a shorted capacitor of wurtzite AlN (0001) between O-ended IrO2(101) electrodes, 8 cation planes thick, rutile IrO2 strained to fit the film, single domain, polarized from bottom to top, with one N vacancy in the outermost layer at the top interface, one per 50 Å², neutral cell | RPBE on r2SCAN+rVV10 geometries (remark: not checked against measurements; an electrode reconstructed) | defect formation energy of the vacancy (chemical potential from N2 at 0 K, no correction applied) 2.64 eV
polar o-phase (Pca21) Hf0.5Zr0.5O2 (111) layer between two grounded Ir (111) contacts, 6 cation planes thick, ordered alloy, fcc Ir strained to fit the film, abrupt single-domain model, polarization counted from cubic fluorite, polarized from bottom to top, with one O vacancy just above cation plane 4 from the bottom (by its place in the cubic fluorite), on a site that is threefold in the bulk, one per 45 Å², neutral cell | PBEsol with a finer k-mesh on r2SCAN+rVV10 geometries (remark: not checked against measurements; includes a local reversal of the film's polarization; the defect may be spread over several sites; includes a change in the film far from the defect; includes a slide or shear of the stack) | defect formation energy of the vacancy (chemical potential from O2 at 0 K, no correction applied) 3.74 eV